- PtCu3(0001) surface (P63/mmc, hexagonal), d_slab = 8.4 Å: DFT-HSE06 (remark: doubtful: it includes the strain energy of another functional's geometry) surface energy 1.4 J/m²
- Pd5CdP (P4/mmm, tetragonal), S_P defect, 1-in-4 replacement: DFT-HSE06 substitution energy E_sub 1.2 eV
- HfCuZn (P-6m2): r2SCAN+SOC computed electronic band gap 0.0 eV
- CaZrMn4Si4 (P4/mmm, tetragonal), Ga_Si defect (site 2 of 2), 1-in-16 replacement: DFT-r2SCAN near-Fermi-level density of states (DOS, window half-width ≈ 0.4 eV) 0.485 states/eV per atom, M_tot per cell 37.5 μ_B, max. atomic spin moment m_s 2.708 μ_B